| compound | system | functional | remark | Arrhenius activation energy of desorption of the gaseous product (250 °C) [eV] | log10 of the rate constant of desorption of the gaseous product in s⁻¹ (250 °C) |
|---|---|---|---|---|---|
| hydroxylated monoclinic HfO2(-111) surface with 2.3 terminal and 2.3 bridging OH groups per nm² | reaction Ru(dmbd)(CO)3 → Ru(dmbd)(CO)2* + CO (Ru(dmbd)(CO)3 = tricarbonyl(2,3-dimethylbutadiene)ruthenium), cell footprint 1.31 nm², gas pressure set to 10 Pa | transition-state theory on optB88-vdW//r2SCAN+rVV10 | not checked against measurements; with estimated vibrations | 0.61 | 7.8 |